DFT results

Calculations on interstitial Rh (Rhᵢ) in Nb₂N (niobium subnitride) (P3̄1m, trigonal) with r²SCAN yield a QTAIM atomic charge q(Rh) of -1.08 e, an atomic magnetic moment of rhodium of 0 Bohr magnetons, a V_rel of 15.5 Å³, a shortest rhodium-niobium distance of 2.41 Å and a shortest rhodium-nitrogen distance of 2.62 Å.
With r2SCAN on r2SCAN+rVV10 geometries, we obtain for a surface Rh atom (bonded to 9 Rh, and to Si of the adsorbate; 0.1 Å above the adsorbate-free surface's top heavy atom) beside intact adsorbed SiH2 on bare Rh(111) (coverage 1.01 per nm²) (remark: partly dissociated, with a bond stretched by over 18%; at best metastable, as a reacted form is lower) a Bader charge on Rh in the ground state of -0.35 e and a final-state partial charge on Rh from Bader analysis, including the charge of the core hole of -0.39 e.
With r²SCAN, we obtain for Rh_i in amorphous LaAlO₃ (total charge 0, sample mean over the set of cells) (remark: a learned potential made the glass) a QTAIM charge of Rh at the start of migration of -0.03 e, a total spin moment at the initial state (IS) of the hop of 1 Bohr magnetons, a closest-atom distance from Rh at the starting site for migration of 2.10 Å and a network deformation energy of the glass in the initial configuration of the diffusion hop of 0.59 eV.
Calculations on a Rh-on-Si substitution (RhSi) in Mo₃Si (trimolybdenum silicide) (Pm3̄n, cubic) with r²SCAN yield a QTAIM atomic charge q(Rh) of -1.02 e, an atomic magnetic moment of rhodium of 0 Bohr magnetons, a V_rel of 2.9 Å³ and a shortest rhodium-molybdenum distance of 2.75 Å.
With r²SCAN, we obtain for an extra rhodium atom in compacted amorphous SiO₂ (defect charge +1, energetically preferred site of each cell, arithmetic mean over cells) (remark: the glass is a bond-switching model) a Bader effective charge of Rh, positive for electron loss of 0.73 e and a total magnetic moment of 2 Bohr magnetons.